{"formula": "gas-phase oxidative addition Mo(EtCp)2 + H2O → MoH(EtCp)2(OH)", "xc": "ωB97X-D3(BJ)", "reaction entropy at 298 K and 1 bar [J/(mol K)]": -189.8, "zero-point contribution to the reaction enthalpy [kJ/mol]": 12.1}
{"formula": "the gas-phase ligand exchange Ru(CH2CHCH2)2(cod) + SiH2Cl2 → Ru(CH2CHCH2)(cod)Cl + SiH2ClCH2CHCH2", "case": "cod: 1,5-cyclooctadiene", "xc": "ωB97X-D3(BJ)", "reaction entropy at 298 K and 1 bar [J/(mol K)]": 59.0, "zero-point contribution to the reaction enthalpy [kJ/mol]": -7.0}
{"formula": "WO2Cl2 + GeH3 → WO2Cl + GeH3Cl (abstraction, gas phase)", "xc": "ωB97X-D3(BJ)", "reaction entropy at 298 K and 1 bar [J/(mol K)]": 18.5, "zero-point contribution to the reaction enthalpy [kJ/mol]": 6.0}
{"formula": "the gas-phase abstraction In(CH3)3 + NH2 → In(CH2)(CH3)2 + NH3", "xc": "ωB97X-D3(BJ)", "reaction entropy at 298 K and 1 bar [J/(mol K)]": 3.4, "zero-point contribution to the reaction enthalpy [kJ/mol]": 6.6}
{"formula": "gas-phase reaction RhF6 + H2O2 → Rh(OOH)F5 + HF", "xc": "ωB97X-D3(BJ)", "remark": "spin-contaminated; a ground state's spin is unsure; a species has a lower, rearranged form", "reaction entropy at 298 K and 1 bar [J/(mol K)]": 8.1, "zero-point contribution to the reaction enthalpy [kJ/mol]": -6.4}
{"formula": "exchange reaction InHCl2(g) + SiH4(g) → InH2Cl(g) + SiH3Cl(g)", "xc": "ωB97X-D3(BJ)", "reaction entropy at 298 K and 1 bar [J/(mol K)]": 10.2, "zero-point contribution to the reaction enthalpy [kJ/mol]": -0.6}
{"formula": "the gas-phase reaction Ti(N(CH3)2)4 + SiH3NHSiH3 → Ti(N(SiH3)2)(N(CH3)2)3 + HN(CH3)2", "case": "second reactant: a molecular model of an imide bridge; surface modeled: silicon nitride", "xc": "ωB97X-D3(BJ)", "reaction entropy at 298 K and 1 bar [J/(mol K)]": -11.3, "zero-point contribution to the reaction enthalpy [kJ/mol]": 6.8}
{"formula": "gas-phase ligand exchange Rh(EtCp)(cod) + AlCl3 → Rh(cod)Cl + Al(EtCp)Cl2", "case": "cod: 1,5-cyclooctadiene", "xc": "ωB97X-D3(BJ)", "reaction entropy at 298 K and 1 bar [J/(mol K)]": 32.0, "zero-point contribution to the reaction enthalpy [kJ/mol]": 0.1}
{"formula": "exchange reaction WCl5(g) + Al(C2H5)3(g) → W(C2H5)Cl4(g) + Al(C2H5)2Cl(g)", "xc": "ωB97X-D3(BJ)", "reaction entropy at 298 K and 1 bar [J/(mol K)]": 7.7, "zero-point contribution to the reaction enthalpy [kJ/mol]": 4.6}
{"formula": "exchange reaction WHBr4(g) + AlH3(g) → WH2Br3(g) + AlH2Br(g)", "xc": "ωB97X-D3(BJ)", "reaction entropy at 298 K and 1 bar [J/(mol K)]": 31.6, "zero-point contribution to the reaction enthalpy [kJ/mol]": 3.6}
{"formula": "the gas-phase reaction Mo(Me-amd)3 + H2 → MoH(Me-amd)2 + HMe-amd", "case": "Me-amd: N,N'-dimethylacetamidinato", "xc": "PBE0-D3(BJ)", "remark": "not checked against measurements", "reaction entropy at 298 K and 1 bar [J/(mol K)]": 70}
{"formula": "formation of RhHClF(PF3) from RhCl(PF3) and HF by gas-phase oxidative addition", "xc": "ωB97X-D3(BJ)", "reaction entropy at 298 K and 1 bar [J/(mol K)]": -142.5, "zero-point contribution to the reaction enthalpy [kJ/mol]": 4.8}
{"formula": "the gas-phase reaction HfCp2Cl2 + cyclo[OSiH2OSiH2OSiH2] → Hf(OSiH2OSiH2OSiH2(cyclo[CHCHCHCHCH]))CpCl2", "case": "second reactant: a molecular model of a siloxane ring of three Si; surface modeled: silica", "xc": "ωB97X-D3(BJ)", "reaction entropy at 298 K and 1 bar [J/(mol K)]": -141.7, "zero-point contribution to the reaction enthalpy [kJ/mol]": -4.1}
{"formula": "gas-phase oxidative addition Pt(CH3)2(cod) + N2H4 → Pt(CH3)2(NH2)2(cod)", "case": "cod: 1,5-cyclooctadiene", "xc": "ωB97X-D3(BJ)", "remark": "the path may end in a higher isomer of the product", "reaction entropy at 298 K and 1 bar [J/(mol K)]": -163.1, "zero-point contribution to the reaction enthalpy [kJ/mol]": 1.5}
{"formula": "the gas-phase protolysis YCp3 + HI → YCp2I + CpH", "xc": "ωB97X-D3(BJ)", "reaction entropy at 298 K and 1 bar [J/(mol K)]": 61.1, "zero-point contribution to the reaction enthalpy [kJ/mol]": 9.7}
{"formula": "exchange reaction Si(OCH3)4(g) + GeH4(g) → SiH(OCH3)3(g) + GeH3OCH3(g)", "xc": "ωB97X-D3(BJ)", "reaction entropy at 298 K and 1 bar [J/(mol K)]": 44.4, "zero-point contribution to the reaction enthalpy [kJ/mol]": 2.2}
{"formula": "gas-phase ligand exchange Co(Me-amd)2 + BH3 → CoH(Me-amd) + BH2N(C(CH3)(NCH3))(CH3)", "case": "Me-amd: N,N'-dimethylacetamidinate", "xc": "ωB97X-D3(BJ)", "reaction entropy at 298 K and 1 bar [J/(mol K)]": 47.5, "zero-point contribution to the reaction enthalpy [kJ/mol]": 4.2}
{"formula": "gas-phase reaction Ir(acac)(cod) + SiH2Cl2 = Ir(SiHCl2)(cod) + acacH", "case": "Hacac: acetylacetone (enol), acac: acetylacetonate, cod: 1,5-cyclooctadiene", "xc": "ωB97X-D3(BJ)", "remark": "an atom bridges the metal and another atom in the product", "reaction entropy at 298 K and 1 bar [J/(mol K)]": 33.3, "zero-point contribution to the reaction enthalpy [kJ/mol]": 2.3}
{"formula": "reaction of gaseous Pt(CH3)2(cod) with Al(C2H5)3 to give Pt(C2H5)(CH3)(cod) and Al(C2H5)2(CH3)", "case": "cod: 1,5-cyclooctadiene", "xc": "ωB97X-D3(BJ)", "reaction entropy at 298 K and 1 bar [J/(mol K)]": 9.6, "zero-point contribution to the reaction enthalpy [kJ/mol]": 0.0}
{"formula": "gas-phase abstraction Ti(N(CH3)2)3Cp + CH3 → Ti(CH3NCH2)(N(CH3)2)2Cp + CH4", "xc": "ωB97X-D3(BJ)", "reaction entropy at 298 K and 1 bar [J/(mol K)]": -2.0, "zero-point contribution to the reaction enthalpy [kJ/mol]": 6.2}
{"formula": "gas-phase reaction Ti(C5Me5)(OMe)3 → Ti(OMe)3 + C5Me5", "xc": "PBE0-D3(BJ)", "remark": "not checked against measurements", "reaction entropy at 298 K and 1 bar [J/(mol K)]": 230}
{"formula": "gas-phase protolysis MoH(NH2)Cp2 + NH3 → Mo(NH2)2Cp2 + H2", "xc": "ωB97X-D3(BJ)", "reaction entropy at 298 K and 1 bar [J/(mol K)]": -41.9, "zero-point contribution to the reaction enthalpy [kJ/mol]": -14.9}